formula & space group & method & result \\
\hline
KGdP2O7·2H2O & P21/c & DFT (r2SCAN) & unsigned quadrupole coupling constant (QCC) of Gd 230 MHz; max. NQR freq. (Gd) 117 MHz \\
LaNi2SbAs & P4/nmm & DFT (r2SCAN) & Fermi-level density of states 0.36 per eV per atom \\
CaHgUBr6 & P-31c & r2SCAN+rVV10 shifted to the HSE06 gap & n(E ⊥ c) at 589 nm 1.93; refractive index along the c axis at 589 nm 1.92 \\
BaAs & P-62m & r2SCAN+rVV10 & bulk-to-shear modulus ratio 2.09; longitudinal sound velocity vL 3.55 km/s; transverse sound velocity 1.92 km/s; mean sound speed 2.14 km/s; Debye temperature 193 K; κ_min 0.38 W m⁻¹ K⁻¹ \\